Computed values

We ran transition-state theory on HSE06-D3(BJ)//r2SCAN+rVV10 on the reaction O-H* + Si2Cl6 → O-Si(SiCl3)Cl2* + HCl at a full inhibitor layer of (dimethylamino)trimethylsilane (bound by SiMe3(NMe2) + H* → SiC3H9* + C2H7N; 2.8 per nm²), less one molecule per cell, on OH-terminated amorphous SiO<sub>2</sub> (4.1 OH nm⁻²) (1.45 nm² supercell, gas pressure 10 Pa) (remark: not checked against measurements; one patch of a glass that a learned potential made; the slab has a lower form; with estimated vibrations) and found that its log10(r<sub>net</sub> / s⁻¹) per site at 250 °C, competing reactions neglected is -7.6, its log10(r<sub>net</sub> / s⁻¹) per site at 400 °C, competing reactions neglected is -6.3 and its log10(r<sub>net</sub> / s⁻¹) per site at 550 °C, competing reactions neglected is -5.3. We ran transition-state theory on r2SCAN+rVV10 on the reaction HfCpCl3 → HfCl3* + C5H5* (HfCpCl3 = trichloro(cyclopentadienyl)hafnium) at a full inhibitor layer of aniline (bound by aniline → C6H6N* + ½ H2; 5.4 per nm²), less one molecule per cell, on clean Cu(111) (1.48 nm² supercell, gas pressure 10 Pa) (remark: not checked against measurements; the product can fall back, so it assumes a further step that takes 1 s; the top may be a constrained point on the way into the layer; with estimated vibrations) and found that its log10(r<sub>net</sub> / s⁻¹) per site at 150 °C, competing reactions neglected is -32.1, its log10(r<sub>net</sub> / s⁻¹) per site at 250 °C, competing reactions neglected is -28.6 and its log10(r<sub>net</sub> / s⁻¹) per site at 350 °C, competing reactions neglected is -26.2. When the reaction Ge2H6 → GeH2(GeH3)* + H* on pristine Si<sub>0.5</sub>Ge<sub>0.5</sub>(100) with tilted dimers in a p(2×2) arrangement (1.22 nm² supercell, gas pressure 10 Pa) is calculated with transition-state theory on HSE06-D3(BJ)//r2SCAN+rVV10 (remark: r2SCAN+rVV10 missed its lab check on sticking probabilities; a lower path may exist; one random arrangement of the alloy; the product can fall back, so it assumes a further step that takes 1 s), the log10(r<sub>net</sub> / s⁻¹) per site at 150 °C, competing reactions neglected is 4.3, the log10(r<sub>net</sub> / s⁻¹) per site at 250 °C, competing reactions neglected is 4.2, the log10(r<sub>net</sub> / s⁻¹) per site at 350 °C, competing reactions neglected is 3.7 and the log10(r<sub>net</sub> / s⁻¹) per site at 450 °C, competing reactions neglected is 2.5. When the reaction Ru(tmm)(CO)3 → C7H5O3Ru* + H* (by C-H scission; Ru(tmm)(CO)3 = tricarbonyl(trimethylenemethane)ruthenium) at a full inhibitor layer of butanethiol (bound by BuSH → C4H9S* + ½ H2; 5.7 per nm²), less one molecule per cell, on clean Ru(0001) (1.57 nm² supercell, gas pressure 10 Pa) is calculated with transition-state theory on r2SCAN+rVV10 (remark: not checked against measurements; an unconfirmed saddle; assumes that the H is carried off; with estimated vibrations), the log10(r<sub>net</sub> / s⁻¹) per site at 150 °C, competing reactions neglected is -7.1, the log10(r<sub>net</sub> / s⁻¹) per site at 250 °C, competing reactions neglected is -6.0 and the log10(r<sub>net</sub> / s⁻¹) per site at 350 °C, competing reactions neglected is -5.2.